{"formula": "KCuZrSe3", "sg": "Cmcm", "xc": "DFT-r2SCAN", "net moment [μB/atom]": 0.0}
{"formula": "Cu₂LuO₄", "sg": "I4₁/a, #88", "xc": "r2SCAN with the gap of HSE06, with independent particles", "film's extinction coefficient k at 248 nm": 1.23, "film's refractive index n at 248 nm": 1.86}
{"formula": "zinc-blende BP", "case": "(331) slab", "xc": "r2SCAN+rVV10", "remark": "may be polar", "surface energy [J/m2]": 2.6}
{"formula": "Ga₂InAu₂", "sg": "P-3m1, #164", "xc": "r2SCAN+rVV10", "plasma frequency along a [eV]": 8.13, "plasma frequency along b [eV]": 8.13, "plasma frequency along c [eV]": 7.27, "highest plasma frequency of any direction [eV]": 8.13}
{"formula": "InOF", "sg": "Fddd", "case": "temperature: 300", "xc": "Boltzmann equation in the hybrid HSE06", "mean lattice thermal conductivity at 300 K by the Boltzmann equation in HSE06 [W/(m K)]": 3.45, "lattice thermal conductivity in its worst direction at 300 K by the Boltzmann equation in HSE06 [W/(m K)]": 2.98, "ratio of the best direction's lattice thermal conductivity to the worst's at 300 K by the Boltzmann equation in HSE06": 1.37, "mean width of the phonons, as a share of their frequency, at 300 K by the Boltzmann equation in HSE06 [%]": 4.10, "share of the lattice thermal conductivity that is tunnelling between modes at 300 K by the Boltzmann equation in HSE06 [%]": 19.00}
{"formula": "Nb3Al2", "sg": "P4/mbm", "case": "(210) surface", "xc": "DFT-r2SCAN", "surface energy [J/m2]": 2.5}
{"formula": "SmPd2Ga", "sg": "Pnma", "xc": "phonons alone in r2SCAN, at 300 K", "mean free path of electrons at 300 K [nm]": 4.21, "phonon-limited resistivity at 300 K in r2SCAN, with any correction for spin-orbit coupling [μΩ cm]": 50.91}
{"formula": "Ir₂HfMg", "sg": "Fm-3m, #225", "xc": "DFT-r2SCAN", "energy of formation [eV/atom]": -0.9}
{"formula": "Ta2Pd3Se8", "sg": "Pbam", "case": "temperature: 600, carriers: electrons, doping: 19", "xc": "strained cells' stresses (r2SCAN+rVV10)", "longitudinal modulus, as AMSET was given it [GPa]": 62}
{"formula": "YSbO4", "sg": "P21/c", "xc": "DFT-r2SCAN", "electronic permittivity by r2SCAN": 4.03}
{"formula": "InTm₃N", "sg": "Pm-3m, #221", "case": "(111) slab", "xc": "DFT-r2SCAN", "surface energy [J/m2]": 1.6}
{"formula": "HgZr", "sg": "P4/mmm, #123", "xc": "DFT-r2SCAN", "remark": "the magnetic order is undecided", "net moment [μB/atom]": 0.0}